First-principles data

GGA-PBEsol run on Ge11Si (space group Pm), neutral Si vacancy defect, 48-site supercell, μ_Si at the Si-rich limit (remark: doubtful) finished: E_form = 2.27 eV